formula  space group  system  method  remark  result
an isolated pair of neutral I and Ta atoms  -  lowest electronic state found, classical scattering by the repulsive part of the potential, Ta striking I at rest, by laboratory energy  scalar-relativistic r2SCAN  not checked against measurements  nuclear stopping power per unit atomic number density at 243 eV 688 eV Å²; nuclear stopping power per unit atomic number density at 728 eV 1320 eV Å²; nuclear stopping power per unit atomic number density at 2426 eV 2480 eV Å²; nuclear stopping power per unit atomic number density at 7278 eV 4180 eV Å²
titanium monosilicide (TiSi)  Pnma  antisite disorder, long-range order parameter S = 0.75, with 1 fully ordered and 0 fully disordered  PBEsol  the lattice partly rebuilt itself on relaxing; a cell changed shape, which a film might not allow  D_calc 4.22 g/cm^3; volume change relative to the perfect crystal with the same number of lattice sites (uncertainty at least 0.5 percentage points) 3.0 %
AlH adsorbed on Cu(111)  -  -  RPBE//rev-vdW-DF2  the same calculation in rev-vdW-DF2 missed its lab check  ΔEf vs. Al(s) and H2(g) 0.01 eV
amorphous In-Ga-Zn oxide (In:Ga:Zn = 1:1:2)  -  O atom (bonded to 1 In and 2 Zn; 3.06 Å from the defect) at an O vacancy holding two H (charge +2; as one H on metal and a hydroxyl; the missing O was bonded to 1 In and 3 Zn; nearest metals Zn at 2.0 Å, Zn at 2.0 Å, In at 2.1 Å, Zn at 2.4 Å and Zn at 3.6 Å)  r²SCAN  not checked against measurements; a learned potential made the glass; without the cell's charged background, about 0.2 eV higher per unit of positive charge; with the core hole its sign may differ  O 1s XPS binding energy shift (initial-state approximation) referenced to the mean of all O sites in the defect-free film -0.51 eV; O 1s BE shift (initial state only, same atom, defective minus pristine) 0.13 eV
hydroxylated (001) surface of monoclinic HfO2 with 7.6 bridging OH groups per nm²  -  C atom (in C2H3O2; bonded to 2 O and C) of reacted acetic acid (split into C2H3O2 (on Hf) and H (on O)), at a coverage of 0.95/nm²  PBEsol ΔSCF on r2SCAN+rVV10 geometries  its lab check passed, but had no case like this; other products may be lower; less sure, as electrons probably drifted into a level that the hole pulls down  EB(C 1s) (adsorbate-free surface E_vac = 0, calibrated to one experimental line) 293.47 eV
H/Si(100)-(2×1) at 1 ML coverage (one H on each dimerized Si)  -  cell's unreacted Si-H bonds (7, held in place) around the step Si-H* + SiMe3(NMe2) → Si-SiMe3* + HNMe2, A_cell = 1.2 nm²  PBEsol Born charges  not checked against measurements; the product may have lower forms; rough, from few k-points  total IR intensity of their stretching modes after the reaction step (electric field normal to the surface) 77 km/mol
InGaZnO4 (amorphous)  -  Zn atom (bonded to 5 O; 3.68 Å from the defect) at an O vacancy (charge +2; the missing O was bonded to 2 In and 2 Ga; nearest metals Ga at 2.2 Å, In at 2.3 Å, Ga at 2.3 Å, In at 2.7 Å and Zn at 3.0 Å)  r²SCAN  not checked against measurements; a learned potential made the glass; includes a lasting rearrangement of the glass; without the cell's charged background, about 0.2 eV higher per unit of positive charge; with the core hole its sign may differ  Zn 1s XPS binding energy shift (initial-state approximation) referenced to the mean of all Zn sites in the defect-free film -0.38 eV; Zn 1s BE shift (initial state only, same atom, defective minus pristine) 0.03 eV
gaseous Sn(O2CH)2  -  name: bis(formato)tin  binary-encounter-Bethe (BEB) theory on Hartree-Fock orbitals with an ωB97M-V threshold  not checked against measurements  electron collisional ionisation rate coefficient in a Maxwellian plasma with kT_e = 2 eV 2e-16 m³/s; electron collisional ionisation rate coefficient in a Maxwellian plasma with kT_e = 3 eV 1.7e-15 m³/s; electron collisional ionisation rate coefficient in a Maxwellian plasma with kT_e = 5 eV 1.2e-14 m³/s; electron collisional ionisation rate coefficient in a Maxwellian plasma with kT_e = 10 eV 6.8e-14 m³/s
trigonal tellurium  P3_121  point defect Mg_i, chemical potentials referenced to the elemental phases  HSE06  an unsure finite-size correction; a lower state may be missing; not checked against measurements  defect formation energy E^f for a mid-gap Fermi level -0.10 eV; most stable charge state with the Fermi level at midgap 2 e; defect formation energy of the +2 charge state for EF at the valence band edge -0.83 eV; defect formation energy of the 0 charge state for EF at the valence band edge 0.29 eV
substitutional Ga on the S site in freestanding 2H-WS2 monolayer  -  -  rev-vdW-DF2  such values missed their lab check  (+/0) donor level above the valence band 0.54 eV; donor ionization energy (+/0) 1.32 eV; ε(+1/0) − E_vac -5.39 eV; acceptor ionization energy (0/-) 1.59 eV; (0/-) acceptor level below the conduction band 0.28 eV; ε(0/-1) − E_vac -4.34 eV
BHOC(CF3)(CHC(CF3)(O)) adsorbed on Ir(111)  -  -  rev-vdW-DF2  some starts fell apart, so it may be short-lived  minimum adsorbate–surface B–Ir distance 2.08 Å; minimum adsorbate–surface C–Ir distance 2.15 Å; minimum adsorbate–surface O–Ir distance 2.03 Å; d(B–H) in the adsorbate 1.20 Å; d(B–O) in the adsorbate 1.37 Å; longest intra-adsorbate O-C bond length 1.39 Å
reaction Si(O)HBr(g) + e⁻ → SiHBr⁻(g) + O(g)  -  -  r2SCAN-D4//ωB97X-D3(BJ)  not checked against measurements  minimum energy thermochemically required for the reaction at 0 K 4.67 eV